First-principles data

Calculations on the (100) facet of Pd$_8$PtZn$_2$ (space group No. 12) (13.4 Å film) with PBEsol yield a work function of 4.76 eV.
With rVV10, we obtain for the (100) facet of NTiV (space group No. 129) (4.5 Å film) a work function of 3.73 eV.
With r²SCAN, we obtain for the (100) facet of CoRhScSi$_2$ (space group No. 119) (3.8 Å film) a work function of 4.58 eV.
Calculations on the (10$\bar{1}$0) facet of Co$_3$Ni$_3$V (space group No. 176) (11.4 Å film) with PBEsol yield a work function of 4.75 eV.
With HSE06, we obtain for the (010) facet of BaGa$_2$Ge$_2$ (space group No. 63) (10.7 Å film) a work function of 3.48 eV.
Calculations on a (100) film of Ba$_2$Bi$_2$In$_3$ (about 12 Å thick (on the ordered crystal's own axes), with Pb for the outermost Bi) with HSE06 (remark: doubtful) yield a work function of 2.99 eV.
Calculations on the (100) facet of Ge$_2$MgRu$_2$ (space group No. 139) (4.2 Å film) with r²SCAN yield a work function of 4.55 eV.
With PBEsol, we obtain for the (001) surface of rock-salt YSe (space group Fm-3m) (8.5 Å film) (remark: doubtful) a work function of 2.62 eV.
Calculations on the (100) facet of AlSn$_2$Ti$_5$ (space group No. 140) (10.5 Å film) with MGGAC yield a work function of 4.49 eV.
With r²SCAN, we obtain for the (110) facet of half-Heusler BiHoPd (4.7 Å film) a work function of 3.81 eV.
Calculations on the (11-20) surface of TaRuGe (space group P-6m2) (10.6 Å film) with PBEsol yield a work function of 4.63 eV.
With r²SCAN, we obtain for a (001) film of Cu$_4$La$_3$Pt$_2$ (about 8 Å thick ({10-11} on the underlying hexagonal axes), with Ni for the outermost Cu) a work function of 2.90 eV.
Calculations on the (100) facet of AuPd$_8$Sn$_2$ (space group No. 12) (13.3 Å film) with HSE06 yield a work function of 4.48 eV.
With PBEsol, we obtain for the (001) surface of Ti3Ni2Si4 (space group C2/m) (20.4 Å film) a work function of 3.91 eV.
Calculations on the (110) facet of Al$_2$Co$_3$W (space group No. 123) (7.7 Å film) with HSE06 yield a work function of 4.70 eV.
Calculations on the (100) facet of Ag$_4$Al$_5$ (space group No. 2) (16.1 Å film) with r²SCAN yield a work function of 4.14 eV.
Calculations on the (10-10) surface of Ba7Sr4Ca (space group P-3m1) (17.5 Å film) with r2SCAN+D3(BJ)-ATM yield a work function of 2.35 eV.
Calculations on the (100) facet of GaPd$_2$Y$_2$ (space group No. 127) (11.2 Å film) with HSE06 yield a work function of 3.13 eV.
With HISS, we obtain for the (100) facet of Mo$_3$Nb$_2$Ta (space group No. 35) (9.6 Å film) a work function of 3.50 eV.
Calculations on the (11$\bar{2}$0) facet of Cu$_2$Ge$_2$Mg$_2$Y (space group No. 166) (10.5 Å film) with r²SCAN yield a work function of 4.00 eV.
With optB86b-vdW, we obtain for the (001) surface of TaMoSi (space group Pnma) (8.0 Å film) a work function of 4.72 eV.
Calculations on a (10-10) film of Al$_3$NiTi$_2$ (about 9 Å thick (on the ordered crystal's own axes)) with HSE06 (remark: doubtful) yield a work function of 4.05 eV.
With r2SCAN+SOC, we obtain for the (100) facet of AgAuGe$_2$La (space group No. 119) (8.7 Å film) a work function of 3.75 eV.
With r²SCAN, we obtain for the (11-20) surface of Mo3Ru5 (space group P-6m2) (4.1 Å film) a work function of 4.12 eV.